DFT results

Compound; Symmetry; Method; Result
Ga2Ni4Ti3; P-3m1; r²SCAN; "interband ε2 (3 eV) 20; interband ε2 (5 eV) 9.1"
AuNi3Y4; Pmm2; r²SCAN; "interband ε2 (0.5 eV) 50; interband ε2 (0.75 eV) 44; interband ε2 (1 eV) 33; interband ε2 (1.25 eV) 30; interband ε2 (1.5 eV) 24; interband ε2 (2 eV) 18"
Au2Bi4Pd; R-3m; r2SCAN+rVV10; "interband ε2 (0.5 eV) 102; interband ε2 (0.75 eV) 53; interband ε2 (1 eV) 42; interband ε2 (1.25 eV) 31; interband ε2 (1.5 eV) 24; interband ε2 (2 eV) 20"
MnPdPt2; I4/mmm; r²SCAN; "interband ε2 (0.5 eV) 110; interband ε2 (0.75 eV) 76; interband ε2 (1 eV) 41; interband ε2 (1.25 eV) 35; interband ε2 (1.5 eV) 29; interband ε2 (2 eV) 31"
La2CuAgSi2; P-6m2; r²SCAN; "interband ε2 (3 eV) 11; interband ε2 (5 eV) 9.0"
Ir3La; R-3m; r²SCAN; "interband ε2 (0.5 eV) 98; interband ε2 (0.75 eV) 60; interband ε2 (1 eV) 49; interband ε2 (1.25 eV) 43; interband ε2 (1.5 eV) 46; interband ε2 (2 eV) 31"
Ag3In8Sr3; Immm; r²SCAN; "interband ε2 (3 eV) 12; interband ε2 (5 eV) 3.9"
AsCuSc2; P21/m; r²SCAN; "interband ε2 (3 eV) 12; interband ε2 (5 eV) 8.5"
Ag2AuSb; I4/mmm; r²SCAN; "interband ε2 (0.5 eV) 70; interband ε2 (0.75 eV) 53; interband ε2 (1 eV) 36; interband ε2 (1.25 eV) 28; interband ε2 (1.5 eV) 22; interband ε2 (2 eV) 14"
ordered YTe0.2Se0.8; C2/m; r2SCAN+rVV10; "interband ε2 (0.5 eV) 68; interband ε2 (0.75 eV) 25; interband ε2 (1 eV) 11; interband ε2 (1.25 eV) 6.2; interband ε2 (1.5 eV) 4.3; interband ε2 (2 eV) 2.9"
TmZnAl; P63/mmc; r²SCAN; "interband ε2 (3 eV) 12; interband ε2 (5 eV) 8.0"
NiSe3Te4Y8; R-3m; r2SCAN+rVV10; "interband ε2 (3 eV) 5.3; interband ε2 (5 eV) 9.3"
Ca2Cu6Sr; P6/mmm; r²SCAN; "interband ε2 (0.5 eV) 51; interband ε2 (0.75 eV) 13; interband ε2 (1 eV) 7.0; interband ε2 (1.25 eV) 18; interband ε2 (1.5 eV) 15; interband ε2 (2 eV) 8.9"
La3Mg4Cu4; Immm; r²SCAN; "interband ε2 (3 eV) 7.2; interband ε2 (5 eV) 5.7"
NdRu2Ge2; I4/mmm; r²SCAN; "interband ε2 (3 eV) 9.3; interband ε2 (5 eV) 9.1"
InN2Ti3; P63/mmc; r²SCAN; "interband ε2 (3 eV) 10; interband ε2 (5 eV) 8.7"